1. LiMgCo2Mn4S8 (P-42m), (112) surface: r2SCAN meta-GGA specific surface energy 0.7 J/m^2
2. Cs<sub>2</sub>SrCdI<sub>6</sub>(2-1-16) surface (R3): r2SCAN+rVV10 specific surface energy 0.2 J/m^2